{"formula": "Mn2Ge", "sg": "P6_3/mmc", "xc": "r2SCAN meta-GGA", "Mn RMS displacement per axis at 0 K [Å]": 0.046, "Ge RMS displacement per axis at 0 K [Å]": 0.042}
{"formula": "CaAgP3O9", "sg": "P-1", "case": "holes", "xc": "HSE06 + SOC", "remark": "The holes are so heavy that they may hop rather than move in bands, which the calculation assumes", "absolute Seebeck coefficient S(T = 300 K) at doping level N = 1e+18 cm⁻³ [μV K⁻¹]": 705, "absolute Seebeck coefficient S(T = 300 K) at doping level N = 1e+19 cm⁻³ [μV K⁻¹]": 507, "absolute Seebeck coefficient S(T = 300 K) at doping level N = 1e+20 cm⁻³ [μV K⁻¹]": 309, "absolute Seebeck coefficient S(T = 300 K) at doping level N = 1e+21 cm⁻³ [μV K⁻¹]": 114}
{"formula": "C6H10EuN3O11P2", "sg": "C2/c", "xc": "r2SCAN+rVV10", "average Eu vibrational frequency ω_av [cm⁻¹]": 136, "average C vibrational frequency ω_av [cm⁻¹]": 888, "average P vibrational frequency ω_av [cm⁻¹]": 610, "average O vibrational frequency ω_av [cm⁻¹]": 482, "average N vibrational frequency ω_av [cm⁻¹]": 857, "average H vibrational frequency ω_av [cm⁻¹]": 1680}
{"formula": "CsK2CoO2", "sg": "I4/mmm", "xc": "r2SCAN meta-GGA", "remark": "without LO-TO splitting", "highest phonon wavenumber at q = 0 (without LO–TO splitting) [cm⁻¹]": 709}
{"formula": "HfRhIrZn", "sg": "F-43m", "xc": "PBEsol + SOC", "resistivity ρ at 300 K [micro-ohm cm]": 12.0}
{"formula": "SrNi(SeO4)2", "sg": "R-3", "case": "at 300 K", "xc": "r2SCAN+U", "median MFP of heat-carrying phonons [nm]": 6.0, "median group velocity of heat-carrying phonons [km/s]": 2.1, "τ_median of heat-conducting phonons [ps]": 2.4}
{"formula": "TlNbOBr4", "sg": "C2", "xc": "HSE06 + SOC", "σ/τ in the direction of maximum conductivity at zero doping and T = 900 K [×10¹⁸ per Ω m s]": 0.00044, "σ_2/τ (undoped, 900 K) [×10¹⁸ per Ω m s]": 0.00011, "electrical conductivity divided by relaxation time (undoped, third-best conducting axis, 900 K) [×10¹⁸ per Ω m s]": 4.9e-05}
{"formula": "Cd2SiAs4", "sg": "Pnma", "xc": "r2SCAN meta-GGA", "temperature derivative of the energy gap at room temperature [meV/K]": -0.32, "ΔE_g(ZPR) [meV]": -42, "total bandgap shift (zero-point + thermal) at room temperature [meV]": -116, "band gap shift ΔE_g at room temperature relative to 0 K [meV]": -74, "average ion-clamped dielectric constant": 12.70}
{"formula": "melilite-type Ba2MnSi2O7", "case": "evaluated at temperature T = 300 K", "xc": "r2SCAN+U", "cubic-to-harmonic force ratio in percent at classical thermal displacements": 15, "percentage of the inverse lifetime of heat-carrying phonons due to four-phonon collisions": 7, "percentage of κ_lat carried by phonon coherences": 12}
{"formula": "Bi2Ge2S5", "sg": "P-3m1", "case": "electrons", "xc": "r2SCAN + SOC", "remark": "The undoped crystal's own electrons and holes change the coefficient by 10 μV/K or more up to 10¹⁹ per cm³ at 600 K and up to 10²⁰ at 900 K, and the second set's often at heavier doping and lower temperature too. Those values, of which some even have their sign reversed, hang on the gap, and on giving electrons and holes the same relaxation time. r2SCAN usually makes a gap too narrow. HSE06 gives these bands a gap of 0.62 eV", "absolute Seebeck coefficient S(T = 900 K) at doping level N = 1e+18 cm⁻³ [μV K⁻¹]": 40, "absolute Seebeck coefficient S(T = 900 K) at doping level N = 1e+19 cm⁻³ [μV K⁻¹]": -69, "absolute Seebeck coefficient S(T = 900 K) at doping level N = 1e+20 cm⁻³ [μV K⁻¹]": -186, "absolute Seebeck coefficient S(T = 900 K) at doping level N = 1e+21 cm⁻³ [μV K⁻¹]": -89}
{"formula": "MgZn2Se3", "sg": "Cc", "xc": "r2SCAN meta-GGA", "Mg RMS displacement per axis at 0 K [Å]": 0.060, "Zn RMS displacement per axis at 0 K [Å]": 0.049, "Se RMS displacement per axis at 0 K [Å]": 0.043}
{"formula": "YSc3S6", "sg": "P2_1/m", "case": "electrons", "xc": "HSE06 + SOC", "absolute Seebeck coefficient S(T = 300 K) at doping level N = 1e+18 cm⁻³ [μV K⁻¹]": -470, "absolute Seebeck coefficient S(T = 300 K) at doping level N = 1e+19 cm⁻³ [μV K⁻¹]": -275, "absolute Seebeck coefficient S(T = 300 K) at doping level N = 1e+20 cm⁻³ [μV K⁻¹]": -106, "absolute Seebeck coefficient S(T = 300 K) at doping level N = 1e+21 cm⁻³ [μV K⁻¹]": -15}
{"formula": "La2HfO5", "sg": "Pnma", "case": "holes", "xc": "r2SCAN + SOC", "absolute Seebeck coefficient S(T = 900 K) at doping level N = 1e+18 cm⁻³ [μV K⁻¹]": 830, "absolute Seebeck coefficient S(T = 900 K) at doping level N = 1e+19 cm⁻³ [μV K⁻¹]": 632, "absolute Seebeck coefficient S(T = 900 K) at doping level N = 1e+20 cm⁻³ [μV K⁻¹]": 433, "absolute Seebeck coefficient S(T = 900 K) at doping level N = 1e+21 cm⁻³ [μV K⁻¹]": 236}
{"formula": "BaHf(AsO4)2", "sg": "C2/m", "case": "holes", "xc": "HSE06 + SOC", "(PF/τ)_max (300 K) [×10¹⁰ W/(m K² s)]": 15, "(PF/τ)_max (600 K) [×10¹⁰ W/(m K² s)]": 25, "(PF/τ)_max (900 K) [×10¹⁰ W/(m K² s)]": 29}
{"formula": "Al2SiO5", "sg": "Pnnm", "xc": "r2SCAN meta-GGA", "rms displacement of O along one axis at 0 K [pm]": 5.1, "rms displacement of O along one axis at room temperature [pm]": 6.9, "rms displacement of Al along one axis at 0 K [pm]": 4.3, "rms displacement of Al along one axis at room temperature [pm]": 6.1, "rms displacement of Si along one axis at 0 K [pm]": 3.8, "rms displacement of Si along one axis at room temperature [pm]": 5.4}
{"formula": "alpha-Si3N4", "xc": "r2SCAN meta-GGA", "orientationally averaged static dielectric constant ε(0)": 7.7, "mean polar phonon frequency [meV]": 120, "average phonon energy [meV]": 78, "experiment": "static permittivity = 7.68 (α, CVD, at 35 GHz, density 3.15 g/cm3)"}
{"formula": "Ba2YGaTe5", "sg": "Cmc2_1", "xc": "r2SCAN+rVV10", "highest phonon frequency ω_max [cm⁻¹]": 234, "average phonon frequency ⟨ω⟩ [cm⁻¹]": 101, "Debye temperature from the first moment of the phonon density of states [K]": 194, "maximum phonon gap [cm⁻¹]": 15, "zero-point energy [meV per atom]": 18.8, "specific heat at constant volume at 298 K [J g⁻¹ K⁻¹]": 0.205}
{"formula": "Sr2TaN3", "sg": "C2/c", "xc": "r2SCAN meta-GGA", "Sr RMS displacement per axis at 298 K [Å]": 0.092, "Ta RMS displacement per axis at 298 K [Å]": 0.067, "N RMS displacement per axis at 298 K [Å]": 0.102}
{"formula": "MgGaAlTe2Se2", "sg": "C2", "case": "evaluated at temperature T = 300 K", "xc": "r2SCAN+rVV10", "κ_ph [W/(m·K)]": 5.6, "phonon thermal conductivity of the isotopically pure crystal [W/(m·K)]": 5.7, "lattice thermal conductivity at a grain size of 100 nm [W/(m·K)]": 3.0, "lattice contribution to the thermal diffusivity [mm²/s]": 4.1, "heat capacity at constant volume (C_v) [MJ/(m³ K)]": 1.35, "heat-capacity-weighted anharmonic linewidth (% of frequency)": 0.84}
{"formula": "NaCdSbS3", "sg": "C2/c", "xc": "r2SCAN meta-GGA", "static ε_r": 14.6}
{"formula": "Sr2Zn3O5", "sg": "Immm", "case": "electrons", "xc": "HSE06 + SOC", "absolute Seebeck coefficient S(T = 300 K) at doping level N = 1e+18 cm⁻³ [μV K⁻¹]": -356, "absolute Seebeck coefficient S(T = 300 K) at doping level N = 1e+19 cm⁻³ [μV K⁻¹]": -170, "absolute Seebeck coefficient S(T = 300 K) at doping level N = 1e+20 cm⁻³ [μV K⁻¹]": -49}
{"formula": "cubic perovskite PbTiO3", "case": "holes", "xc": "HSE06 + SOC", "absolute Seebeck coefficient S(T = 900 K) at doping level N = 1e+18 cm⁻³ [μV K⁻¹]": 644, "absolute Seebeck coefficient S(T = 900 K) at doping level N = 1e+19 cm⁻³ [μV K⁻¹]": 447, "absolute Seebeck coefficient S(T = 900 K) at doping level N = 1e+20 cm⁻³ [μV K⁻¹]": 254, "absolute Seebeck coefficient S(T = 900 K) at doping level N = 1e+21 cm⁻³ [μV K⁻¹]": 99}
{"formula": "double half-Heusler Ti2Ni2InSb", "case": "evaluated at temperature T = 600 K", "xc": "r2SCAN meta-GGA", "κ_lat (a axis) [W/(m·K)]": 7.0, "lattice thermal conductivity along [010] [W/(m·K)]": 7.0, "c-axis lattice thermal conductivity [W/(m·K)]": 6.4}
{"formula": "C5H8LiNO4", "sg": "P1", "xc": "r2SCAN+rVV10 and r2SCAN", "remark": "signs depend on the cell's orientation", "piezoelectric constant e21 [C/m2]": -0.17, "piezoelectric constant e22 [C/m2]": 0.47, "piezoelectric constant e23 [C/m2]": 0.02, "piezoelectric constant e24 [C/m2]": -0.04, "piezoelectric constant e25 [C/m2]": 0.02, "piezoelectric constant e26 [C/m2]": 0.01}